Calculated properties

Q: What does DFT (r2SCAN) give for the N(O)-Ge(Ga) associate in β-Ga2O3 in C2/m, no. 12 (0 charge state, Ga site with CN = 4 and O site with CN = 4, Cs symmetry)?
A: The length of the defect's N-Ge bond is 1.787 angstrom and the total magnetic moment (spin contribution) is 0 μ_B.